DFT results

copper, nickel–vacancy pair moving on the copper sublattice | r2SCAN meta-GGA | migration barrier (in all three dimensions): 1.14 eV | top of the highest hop in which the guest moves: 1.14 eV | activation energy of diffusion: 2.31 eV | vacancy formation energy: 1.18 eV | solute-vacancy binding energy (positive if they attract): 0.01 eV; vs lab value: Cu (Fm-3m): activation energy of diffusion 242 kJ/mol (for Ni)
indium(III) phosphide, diffusion of interstitial sodium, singly positive | RPA+ on r²SCAN's orbitals | migration barrier (in all three dimensions): 0.90 eV
elemental silicon, diffusion of interstitial manganese, singly positive, unpaired electrons: 4 | r2SCAN meta-GGA | migration barrier (in all three dimensions): 0.62 eV
α-quartz silicon dioxide, sulfur–vacancy pair moving on the oxygen sublattice, net charge 0 | RPA+ on HSE06's orbitals (remark: At the highest saddle the closed shell isn't the lowest electronic state; this method missed its lab check) | migration barrier (along [0 0 1]): 5.13 eV